DFT results

1. GeSb$_{2}$Se$_{4}$ (R3m): rVV10 formation energy -0.2 eV/atom